Calculated properties

formula; system; method; remark; result
the aqueous cleavage of the Si-O bond of Si(OSiH3)2(CH3)-OSiH3 (a cluster model of a low-k organosilicate) by HF with H3PO4; 3 further explicit waters, etchant at 1 mol/L, its parts already together, associative path; ωB97M-V/SMD//B3LYP-D4; "this method missed its lab check; the change with temperature is unreliable"; "activation free energy at 80 °C (largest rise from the reactants or any earlier minimum) 85.8 kJ/mol; log10 of the per-bond transition state theory rate in s⁻¹ at 80 °C with 1 M preformed etchant complex 0.2; activation free energy at 160 °C (largest rise from the reactants or any earlier minimum) 102.3 kJ/mol; log10 of the per-bond transition state theory rate in s⁻¹ at 160 °C with 1 M preformed etchant complex 0.6"
Si on Sn's site in free-standing monolayer 1T-SnSe2; -; rev-vdW-DF2; a further charge may be stable; lowest-energy charge state for a mid-gap Fermi level 0.00 e
the gas-phase dissociative ionization e⁻ + GeH2I → GeH2⁺ (as loosely held pieces) + I + 2 e⁻; -; ωB97M-V//ωB97X-D3(BJ); not checked against measurements; thermochemical reaction threshold ΔE(0 K) 10.43 eV
low quartz (SiO₂); nearest-neighbor B_Si–Cuᵢ pair, charge -1, spin 1/2, about C2 symmetry, nucleus: O with 2 Si at 1.60 to 1.71 Å, 2.57 Å from the atom with the most spin, mean of 2 alike; DFT-HSE06; this charge is never the stable one; spin-up minus spin-down p occupation in the atom's PAW sphere 0.112 electrons